argutite (germanium dioxide), antimony-vacancy pair (Sb_Ge–V_Ge), charge -2, spin 1/2, about C1 symmetry, nucleus: Ge with 6 O at 1.74 to 1.96 Å, 1.91 Å from the atom with the most spin by PBEsol on HSE06 geometries (remark: the isotropic part lacks core polarization) -> isotropic ⁷³Ge hyperfine coupling a 11.8 MHz, axial ⁷³Ge hyperfine coupling b (A∥ = a + 2b) 0.19 MHz
diamond-cubic germanium (Fd-3m, cubic), carbon-vacancy complex (C_Ge–V_Ge), at the measured lattice, charge -2, spin 1, about Cs symmetry, nucleus: Ge with 4 Ge at 2.46 to 2.51 Å, 4.92 Å from the atom with the most spin, mean of 2 alike by HSE06 (remark: the isotropic part lacks core polarization) -> isotropic ⁷³Ge hyperfine coupling a -3.87 MHz, axial ⁷³Ge hyperfine coupling b (A∥ = a + 2b) -0.48 MHz